formula, symmetry, functional, remark, E_form [eV per atom]
Zn2Al2S2Se3, P-3m1, rev-vdW-DF2, -, -0.80
intermetallic RuCu₂Al₄, Cmmm, MACE-MPA-0 (machine-learned potential), -, -0.40
RuNi2AlC, P4/mmm, LDA, -, -0.22
Ge₃TeSSe₄, P3m1, HSE06+D3(BJ), doubtful: it includes the strain energy of another functional's geometry, -0.14